Calculated properties

| crystal | symmetry | system | theory | remark | thermopower at 600 K for a doping level of 1e+18 cm⁻³ [μV K⁻¹] | thermopower at 600 K for a doping level of 1e+19 cm⁻³ [μV K⁻¹] | thermopower at 600 K for a doping level of 1e+20 cm⁻³ [μV K⁻¹] | thermopower at 600 K for a doping level of 1e+21 cm⁻³ [μV K⁻¹] |
|---|---|---|---|---|---|---|---|---|
| BaLa2In2S7 | Pbam | holes | r2SCAN + SOC | - | 636 | 440 | 258 | 130 |
| NaCl-type ErBi | - | conduction-band electrons | r2SCAN + SOC | The undoped crystal's own electrons and holes change the coefficient by 10 μV/K or more up to 10²¹ per cm³ at 300 K, up to 10²¹ at 600 K and up to 10²¹ at 900 K, and the second set's often at heavier doping and lower temperature too. Those values hang on the overlap, and on giving electrons and holes the same relaxation time. r2SCAN can close a real gap. In the DFT code and without spin-orbit coupling, HSE06 gives these bands no gap | -12 | -12 | -13 | -17 |